First-principles data

DFT-r2SCAN predicts that Si4GeC3 (P-43m, #215) (remark: doubtful: it includes the strain energy of another functional's geometry) has a mixing energy relative to SiGe and SiC in the F-43m structure of 429.7 meV atom⁻¹.
PBE+D3 gives the SrAl4 (100) surface (I4/mmm, #139) (slab thickness = 8.8 Å) a computed Eg of 0.0 eV.